Computed values

1. rock-salt barium monoselenide: r2SCAN+rVV10 and r2SCAN ⟨ħω_LO⟩ 22 meV
2. SrMgH4 (No. 36): r2SCAN meta-GGA ⟨ħω_LO⟩ 95 meV
3. potassium magnesium hydride (KMgH3) (No. 221): r2SCAN meta-GGA ⟨ħω_LO⟩ 127 meV
4. P2-sodium cobalt oxide (No. 194): r2SCAN+U ⟨ħω_LO⟩ 68 meV
5. Mg3CrN4 (No. 31): r2SCAN meta-GGA ⟨ħω_LO⟩ 83 meV
6. magnesium iodate (Mg(IO3)2) (No. 4): r2SCAN meta-GGA ⟨ħω_LO⟩ 63 meV
7. SrCaMgAs2 (No. 36): r2SCAN+rVV10 and r2SCAN ⟨ħω_LO⟩ 26 meV
8. Cu2BeSiTe4 (No. 121): r2SCAN+rVV10 and r2SCAN ⟨ħω_LO⟩ 42 meV